La₃Mg₃Ni₂Rh in P6̄2m
functional: r2SCAN
formation energy from the elements: -0.34 eV per atom